monoclinic Rh2SnAs [P21/m] | r2SCAN | reflectance at 450 nm 49 % | reflectance at 550 nm 53 % | reflectance at 633 nm 55 % | reflectance at 650 nm 54 %
CaYSi4 [I-4m2] | r2SCAN | reflectance at 450 nm 49 % | reflectance at 550 nm 54 % | reflectance at 633 nm 57 % | reflectance at 650 nm 58 %
cubic Ba2ThIrO6 [Fm-3m] | r2SCAN | reflectance at 450 nm 17 % | reflectance at 550 nm 16 % | reflectance at 633 nm 14 % | reflectance at 650 nm 13 %
cubic ScW2 [Fd-3m] | r2SCAN | reflectance at 450 nm 60 % | reflectance at 550 nm 64 % | reflectance at 633 nm 57 % | reflectance at 650 nm 56 %
ZrPt2Zn2 [I4/mmm] | r2SCAN | reflectance at 450 nm 46 % | reflectance at 550 nm 52 % | reflectance at 633 nm 52 % | reflectance at 650 nm 52 %
monoclinic Au4Sn2Bi3 [C2/m] | r2SCAN+rVV10 | reflectance at 450 nm 81 % | reflectance at 550 nm 79 % | reflectance at 633 nm 81 % | reflectance at 650 nm 81 %
orthorhombic Ba3Mg8Zn3 [Immm] | r2SCAN | reflectance at 450 nm 62 % | reflectance at 550 nm 64 % | reflectance at 633 nm 68 % | reflectance at 650 nm 68 %
Ba2Sr2Pt3 [C2/m] | r2SCAN | reflectance at 450 nm 39 % | reflectance at 550 nm 33 % | reflectance at 633 nm 33 % | reflectance at 650 nm 34 %
monoclinic Pd8In2Sn [C2/m] | r2SCAN | reflectance at 450 nm 52 % | reflectance at 550 nm 56 % | reflectance at 633 nm 59 % | reflectance at 650 nm 60 %
monoclinic Ba3Ag2Ga4 [C2/m] | r2SCAN | reflectance at 450 nm 32 % | reflectance at 550 nm 55 % | reflectance at 633 nm 58 % | reflectance at 650 nm 58 %
hexagonal TbNiZn [P-62m] | r2SCAN | reflectance at 450 nm 57 % | reflectance at 550 nm 53 % | reflectance at 633 nm 57 % | reflectance at 650 nm 57 %
Zn6P5 [R-3c] | r2SCAN | reflectance at 450 nm 44 % | reflectance at 550 nm 37 % | reflectance at 633 nm 30 % | reflectance at 650 nm 29 %
monoclinic Bi3Te2Se2 [C2/m] | r2SCAN+rVV10 | reflectance at 450 nm 57 % | reflectance at 550 nm 56 % | reflectance at 633 nm 53 % | reflectance at 650 nm 52 %
monoclinic MgAg8Sn2 [C2/m] | r2SCAN | reflectance at 450 nm 73 % | reflectance at 550 nm 75 % | reflectance at 633 nm 75 % | reflectance at 650 nm 75 %
hexagonal Nb4SnB2As [P-6m2] | r2SCAN | reflectance at 450 nm 47 % | reflectance at 550 nm 47 % | reflectance at 633 nm 53 % | reflectance at 650 nm 53 %
Sc3Pd2Ge4 [C2/m] | r2SCAN | reflectance at 450 nm 49 % | reflectance at 550 nm 53 % | reflectance at 633 nm 51 % | reflectance at 650 nm 51 %